Simulation summary

Task: estimate the r2SCAN meta-GGA result for TaPd2 (Immm, no. 71).
Answer: intensity reflection coefficient at 450 nm 49 %, intensity reflection coefficient at 550 nm 49 %, intensity reflection coefficient at 633 nm 52 % and intensity reflection coefficient at 650 nm 52 %